First-principles data

Tl8Ge5O14 in R-3c was studied in HSE06, where its calculated energy band gap equals 3.2 eV. Na2CdO2 in I4/mmm was studied in r2SCAN, where its E_form equals -1.3 eV per atom. Within r2SCAN, MgZnHfO4 in P4122 is found to have a ρ of 6.79 g cm⁻³, a formation energy with respect to competing phases of 41 meV per atom and a cohesive energy E_c of 5.89 eV per atom. Pa2Ni8CuSi in Pmmm was studied in r2SCAN, where its rigidity modulus equals 76 GPa and its E-modulus equals 201 GPa. La3BiSe3 in R3c was studied in HSE06, where its calculated minimum direct energy gap equals 0.85 eV and its calculated band gap with SOC equals 0.63 eV. Within r2SCAN, Ac5Si3 in I4/mcm is found to have a ρ of 7.82 g cm⁻³, a cohesive energy E_c of 4.46 eV per atom and a density of states at the Fermi level of 0.993 per eV per atom. H3P5O9 in P-1 was studied in r2SCAN, where its V/N equals 16 Å^3/atom. MgIn10Se10S6 in Pnnm was studied in r²SCAN+rVV10, where its V/N equals 25 Å^3/atom. the Ga5AlSb5As(01-18) surface in P3m1 was studied in r²SCAN+rVV10, where its surface energy per unit area equals 0.7 J m-2. CaGe2O5 in Pbam (gap: HSE06, wavelength: 589, thickness: 500) was studied in r²SCAN with independent particles and HSE06's gap, at long wavelengths, where its n(0) (IPA) equals 1.85 and its static birefringence Δn (IPA) equals 0.068. Within r²SCAN+rVV10, Ba6Hf3S13 in P2 is found to have a ρ of 4.94 g cm⁻³, a formation energy with respect to competing phases of 25 meV per atom and a cohesive energy E_c of 5.48 eV per atom. Pd15Se2 in P-4m2 was studied in r2SCAN, where its rigidity modulus equals 27 GPa and its E-modulus equals 77 GPa. Within r²SCAN+rVV10, Ta3AsS6 in P6322 is found to have an E_form of -1.0 eV per atom. Within r²SCAN+rVV10, the ordered Cs1.5Na0.5Cd2Te3(113) surface in F222 is found to have a surface energy per unit area of 0.3 J m-2. Hf4Ta5Si6N18 in C2/m was studied in r2SCAN, where its ρ equals 9.38 g cm⁻³, its formation energy with respect to competing phases equals 152 meV per atom, its cohesive energy E_c equals 6.76 eV per atom and its density of states at the Fermi level equals 0.11 per eV per atom. Within r2SCAN, CsTa8B2Te8 in P4/m is found to have an E_form of -0.6 eV per atom. Within r2SCAN, Ni9Ge4B2 in I-42m is found to have a calculated energy band gap of 0.0 eV. A neutral missing Se atom in Pd2USe4 in I41/a was studied in r2SCAN, where its vacancy-induced change in total magnetic moment equals 0.00 μ_B. Within r2SCAN, MgZnAs2 in P212121 is found to have an E_form of -0.4 eV per atom. Within vdW-DF3-opt2, Nb3Si2S6F6 in Cm is found to have an E_form of -2.0 eV per atom. CaTi3Sb4 in Fmmm was studied in r²SCAN+rVV10, where its total magnetic moment per atom equals 0.0 μB/atom. Within HSE06, Sr3IrO6 in Pa-3 is found to have a calculated energy band gap of 1.9 eV. Within r²SCANh, zinc-blende GaN in F-43m is found to have an E_form of -0.7 eV per atom. When GaN (P63mc) is measured, the formation enthalpy is -37.7 kcal/mol, or -0.817 eV/atom (N2 equilibrium pressure). CaPb2MgO6 in R3 was studied in r2SCAN, where its V/N equals 13 Å^3/atom.